First-principles data

Ag3 In2 in P-3m1; DFT-PBEsol; atomic volume 20.5 Å³ per atom
C1 F5 N1 S2 in P-1, +2% equibiaxial strain in (100), other strain components zero; r2SCAN+D3(BJ); energy relative to the unstrained structure -0.426 meV/atom; ⟨σ∥⟩ (tension positive) 0.482 GPa
BaCa3O4 in Cmmm; DFT-PBEsol; ΘD (elastic) 492.3 K
Cs2Rb2NiPdSe4 in Pmm2; hybrid DFT (HSE06); electron band mass 0.68 m_0